Calculated properties

An O atom (bonded to 2 In and 1 Ga; 3.37 Å from the defect) at an O vacancy (charge 0; the missing O was bonded to 2 In and 2 Zn; nearest metals Zn at 1.6 Å, Zn at 1.8 Å, In at 1.8 Å, In at 2.5 Å and Zn at 3.7 Å) in amorphous multicomponent oxide with In, Ga and Zn cations in a mole ratio of 3:1:1 was studied in LAK on r2SCAN geometries (remark: such values missed their lab check; a learned potential made the glass), where its oxygen-17 quadrupolar coupling C_Q equals 3.73 MHz.